Computed values

r²SCAN predicts that MnInCr<sub>4</sub>S<sub>8</sub> (space group F-43m, cubic) has a site-projected magnetic moment of Mn of -4.08 μ_B and a site-projected magnetic moment of Cr of 2.86 μ_B.
r²SCAN predicts that Mg4RhPtSi2 (space group P-6m2) has a volume-normalised absorption cross-section of a small spherical particle in water over 400–700 nm of 17 μm²/μm³ and a volume-normalised absorption cross-section of a small spherical particle in water over 700–1350 nm of 6.0 μm²/μm³.
r²SCAN+rVV10 predicts that Y<sub>5</sub>Sb<sub>4</sub>Te (space group I4/mmm, tetragonal) has a volume-normalised absorption cross-section of a small spherical particle in water over 400–700 nm of 12 μm²/μm³ and a volume-normalised absorption cross-section of a small spherical particle in water over 700–1350 nm of 4.7 μm²/μm³.
r²SCAN gives RbTl<sub>4</sub>F<sub>5</sub> (space group I4/m, tetragonal) a density of states effective mass for electrons of 1.9 m_e, a 300 K effective density of conduction-band states N<sub>C</sub> of 6.7e+19 cm^-3, a ΔE to next CB of 0.56 eV, a hole effective mass of 0.95 m_e, a valence-band density-of-states effective mass of 2.9 m_e and a N<sub>V</sub> (300 K) of 1.2e+20 cm^-3.
r²SCAN+U gives Fe<sub>4</sub>B<sub>6</sub>O<sub>12</sub>S (space group Cm, monoclinic) a crystal density of 3.71 g/cc.
r²SCAN gives BaAgZn (space group P-6m2, hexagonal) a width of the hyperbolic frequency range of 0.00 eV and a mean ε2 over 800–2500 nm (interband only, no Drude term) of 28.
r²SCAN+U+rVV10 predicts that CoBr<sub>2</sub> (space group P-3m1, trigonal) has a magnitude of the Br quadrupole coupling constant of 28.0 MHz and a highest nuclear quadrupole resonance frequency of bromine of 14.0 MHz.
r²SCAN+SOC predicts that C<sub>4</sub>H<sub>7</sub>N<sub>9</sub> (space group P2<sub>1</sub>/c, monoclinic) has a VB spin splitting of 0.00 meV, a valence-band linear Rashba/Dresselhaus spin-splitting coefficient of 0.00 eV Å, a spin-splitting energy ΔE (CB) of 0.00 meV and a linear spin-splitting coefficient of the conduction band of 0.00 eV Å.
r²SCAN predicts that CaPt2Ge2 (space group C2/m) has a N(E<sub>F</sub>) including spin-orbit coupling of 0.30 per eV per atom.
r²SCAN+rVV10 predicts that BiAlSe<sub>2</sub> (space group R-3m, rhombohedral) has a plasma frequency of 4.59 eV, a square root of the mean-square Fermi velocity of 12.6 ×10⁵ m/s, a bulk resistivity × electron mean free path of 29.6 ×10⁻¹⁶ Ω m², a lowest plasma frequency ω<sub>p</sub> of 0.71 eV, a ħω_p (max) of 5.60 eV and a figure of merit ρλ along the optimal transport axis of 19.9 ×10⁻¹⁶ Ω m².
r²SCAN gives NaAg<sub>2</sub>BiO<sub>4</sub> (space group P4/nmm, tetragonal) an occupation n_2p per O atom of 5.0 and an occupied O 2p band center relative to the Fermi level of -3.20 eV.
r²SCAN+rVV10 predicts that C7H7CoNO6 (space group C2/c) has a d<sub>NN</sub>(H–O) of 0.98 angstrom, a d<sub>NN</sub>(H–C) of 1.08 angstrom, a d<sub>NN</sub>(C–O) of 1.26 angstrom, a d<sub>NN</sub>(N–C) of 1.34 angstrom, a distance between nearest carbon atoms of 1.39 angstrom and a d<sub>NN</sub>(Co–O) of 2.07 angstrom.